{"compound": "Zr at the fcc Cu Σ7 (321)[-111] symmetric tilt GB", "system": "one solute atom per 0.96 nm²", "method": "RPBE", "remark": "only its sign in r2SCAN was checked against measurements", "change in Griffith work of interfacial separation per solute atom (Rice-Wang, negative if embrittling), solute at the energetically preferred site on either fracture surface [eV]": 0.59}